First-principles data

Q: What does r2SCAN+rVV10 give for Mo/Re(0001) (single adatom, B step, triangular microfacet)?
A: The distance to the nearest Re atom (at the step's foot) is 2.45 Å, the Bader charge (at the step's foot) is 0.30 e and the magnitude of its Hirshfeld spin moment (at the step's foot) is 0.00 μB.